Simulation summary

formula & space group & system & theory & remark & highest zone-center phonon frequency [cm-1] \\
\hline
LuAlO3 & Imma, no. 74 & - & r²SCAN & without LO-TO splitting & 776 \\
ordered Sc0.5In0.5N & R-3m, no. 166 & - & GGA-PBEsol & without LO-TO splitting & 582 \\
ZrAuCuAl & F-43m, no. 216 & using the ZrNiCuAl cell parameters & MACE-MPA-0 (machine-learned potential) & without LO-TO splitting & 301 \\
Zr2CuSn & P4/mmm & on the lattice of Ti2CuSn & r²SCAN & without LO-TO splitting & 298 \\
BiSb3O8 & C2, no. 5 & +2% (001) biaxial strain & GGA-PBEsol & without LO-TO splitting & 727 \\
SrPtMg2Si & I4mm, no. 107 & - & GGA-PBEsol & without LO-TO splitting & 330 \\
Ga2Se2Te & I41md, no. 109 & -3% (110) biaxial strain & GGA-PBEsol & without LO-TO splitting & 294 \\
MnRuAl & P4/nmm & - & PET-OMat-S (machine-learned potential) & without LO-TO splitting & 363 \\